Calculated properties

| Crystal | System | Method | Remark | Unsigned vacuum potential jump ΔV_vac between opposite faces [eV] |
|---|---|---|---|---|
| antipolar o-Hf0.5Zr0.5O2 (001) film (Pbca, freestanding, 6 cation layers thick) | hkl relative to a 10.0 Å × 5.2 Å × 5.1 Å cell, alternating Hf and Zr cation planes, each surface covered with 2 HF per 53 Å² cell | r2SCAN on r2SCAN+rVV10 geometries | not checked against measurements; sensitive to the arrangement of H | 0.00 |